1. ThNi in Pnma, (100) surface, 13.9 Å film: PBEsol electron work function 2.8 eV
2. SrNi2Ge2 in I4/mmm, tetragonal, (101) surface, 11.5 Å thick layer: PBEsol electron work function 4.4 eV
3. RhNiAs in P4/nmm, tetragonal, (100) surface, 3.6 Å thick layer: PBEsol electron work function 4.9 eV
4. TiSe2, substitutional Hf impurity at the Ti site in a sheet, 25% Hf substitution: PBE electron work function 5.3 eV